1. tetragonal CsRbLi$_{2}$Te$_{2}$ [P4mm]: PET-OMat-S (machine-learned potential) (remark: without LO-TO splitting) highest phonon wavenumber at q = 0 (without LO–TO splitting) 300 1/cm
2. monoclinic Ta$_{2}$Nb$_{2}$W$_{4}$BC$_{3}$ [Cm]: DFT-PBEsol V/N 13.1 Å³ per atom
3. monoclinic GaAlS$_{3}$ [Cc], +1% strain applied along the [001] axis: DFT-r2SCAN (remark: without LO-TO splitting) highest phonon wavenumber at q = 0 (without LO–TO splitting) 501 1/cm
4. trigonal Cd$_{2}$HgSSe$_{2}$ [P3m1]: MACE-MPA-0 (machine-learned potential) modulus of rigidity (Hill average) 12.75 GPa, Young's modulus E in the Hill approximation 34.68 GPa, elastic constant C$_{11}$ 62.87 GPa, elastic constant C$_{12}$ 32.41 GPa, elastic constant C$_{13}$ 28.29 GPa, elastic constant C$_{33}$ 68.17 GPa